cubic CsHgCl3 in Pm-3m was studied in r²SCAN+rVV10, where its interband contribution to ε2 at 0.5 eV equals 0.00, its interband contribution to ε2 at 0.75 eV equals 0.00, its interband contribution to ε2 at 1 eV equals 0.00, its interband contribution to ε2 at 1.25 eV equals 0.01, its interband contribution to ε2 at 1.5 eV equals 0.50 and its interband contribution to ε2 at 2 eV equals 0.83.